First-principles data

[r2SCAN+SOC] ScNpO4(OH)2 (space group #2): magnitude of the valence-band spin splitting = 0.00 meV, linear spin-splitting coefficient for holes = 0.00 eV Å, spin-orbit-induced spin splitting in the conduction band = 0.00 meV, CB spin-splitting coefficient α = 0.00 eV Å
[r2SCAN+SOC] Sr2BiGaO6 (space group I4/m): magnitude of the valence-band spin splitting = 0.00 meV, linear spin-splitting coefficient for holes = 0.00 eV Å, spin-orbit-induced spin splitting in the conduction band = 0.00 meV, CB spin-splitting coefficient α = 0.00 eV Å
[r2SCAN+SOC] AgInSnS4 (space group #74): magnitude of the valence-band spin splitting = 0.00 meV, linear spin-splitting coefficient for holes = 0.00 eV Å, spin-orbit-induced spin splitting in the conduction band = 0.00 meV, CB spin-splitting coefficient α = 0.00 eV Å
[r2SCAN+SOC] RbMgP (space group #129): magnitude of the valence-band spin splitting = 0.00 meV, linear spin-splitting coefficient for holes = 0.00 eV Å, spin-orbit-induced spin splitting in the conduction band = 0.00 meV, CB spin-splitting coefficient α = 0.00 eV Å
[r2SCAN+SOC] K2YbMgBi2 (space group P-4m2): magnitude of the valence-band spin splitting = 28 meV, spin-orbit-induced spin splitting in the conduction band = 0.00 meV
[r2SCAN+SOC] Na2ZnSnO4 (space group #10): magnitude of the valence-band spin splitting = 0.00 meV, linear spin-splitting coefficient for holes = 0.00 eV Å, spin-orbit-induced spin splitting in the conduction band = 0.00 meV, CB spin-splitting coefficient α = 0.00 eV Å
[r2SCAN+SOC] Li2LaAlH8 (space group P-1): magnitude of the valence-band spin splitting = 0.00 meV, linear spin-splitting coefficient for holes = 0.00 eV Å, spin-orbit-induced spin splitting in the conduction band = 0.00 meV, CB spin-splitting coefficient α = 0.00 eV Å
[r2SCAN+SOC] K3PS3 (space group #198): magnitude of the valence-band spin splitting = 5 meV, spin-orbit-induced spin splitting in the conduction band = 1 meV
[r2SCAN+SOC] CsAl(SeO4)2 (space group #147): magnitude of the valence-band spin splitting = 0.00 meV, linear spin-splitting coefficient for holes = 0.00 eV Å, spin-orbit-induced spin splitting in the conduction band = 0.00 meV, CB spin-splitting coefficient α = 0.00 eV Å
[r2SCAN+SOC] Y7RhBr12 (space group #148): magnitude of the valence-band spin splitting = 0.00 meV, linear spin-splitting coefficient for holes = 0.00 eV Å, spin-orbit-induced spin splitting in the conduction band = 0.00 meV, CB spin-splitting coefficient α = 0.00 eV Å
[r2SCAN+SOC] BiInMoO6 (space group #163): magnitude of the valence-band spin splitting = 0.00 meV, linear spin-splitting coefficient for holes = 0.00 eV Å, spin-orbit-induced spin splitting in the conduction band = 0.00 meV, CB spin-splitting coefficient α = 0.00 eV Å
[r2SCAN+SOC] SrS3O10 (space group #14): magnitude of the valence-band spin splitting = 0.00 meV, linear spin-splitting coefficient for holes = 0.00 eV Å, spin-orbit-induced spin splitting in the conduction band = 0.00 meV, CB spin-splitting coefficient α = 0.00 eV Å
[r2SCAN+SOC] Na8Si7O18 (space group #166): magnitude of the valence-band spin splitting = 0.00 meV, linear spin-splitting coefficient for holes = 0.00 eV Å, spin-orbit-induced spin splitting in the conduction band = 0.00 meV, CB spin-splitting coefficient α = 0.00 eV Å
[r2SCAN+SOC] SrMg2(PO4)2 (space group #147): magnitude of the valence-band spin splitting = 0.00 meV, linear spin-splitting coefficient for holes = 0.00 eV Å, spin-orbit-induced spin splitting in the conduction band = 0.00 meV, CB spin-splitting coefficient α = 0.00 eV Å
[r2SCAN+SOC] AgBi2InS5 (space group #36): magnitude of the valence-band spin splitting = 0.00 meV, spin-orbit-induced spin splitting in the conduction band = 130 meV, CB spin-splitting coefficient α = 0.85 eV Å
[r2SCAN+SOC] Ti2(PO4)2(SO4) (space group #9): magnitude of the valence-band spin splitting = 0.00 meV, spin-orbit-induced spin splitting in the conduction band = 12 meV